Computed values

* V_O with 2 added H near the a-Al$_2$O$_3$/a-InGa$_3$Zn$_2$O$_8$ interface, 5.2 Å into the a-Al$_2$O$_3$ from interface 1: HISS (remark: one site in one model; one charge is only metastable; the passivant doesn't stay bonded at the defect; the same calculation in HSE06 missed its lab check) transition level above valence band of amorphous InGa3Zn2O8 (+4/+3) 5.05 eV
* V_O with added N near the a-HfO$_2$/a-InGa$_3$Zn$_2$O$_8$ interface, 2.0 Å into the a-HfO$_2$ from interface 1: DFT-HSE06 (remark: one site in one model; one charge is only metastable; includes a wider rearrangement of the stack; this method missed its lab check) transition level above valence band of amorphous InGa3Zn2O8 (+4/+3) 3.08 eV, transition level above valence band of amorphous InGa3Zn2O8 (+3/+2) 3.36 eV, transition level above valence band of amorphous InGa3Zn2O8 (+1/0) 3.21 eV